1. diffusion of the Al self-interstitial along the Σ5 (310)[001] symmetric tilt grain boundary in CsCl-type NiAl: DFT (PBEsol) (remark: not checked against measurements; a path might leave an antisite behind; may depend on the cell's width; the defect's lowest form includes an antisite, and might come apart) lowest-direction migration energy relative to bulk 0.81 eV, migration barrier in the easiest direction minus the bulk's, plus the segregation energy -3.60 eV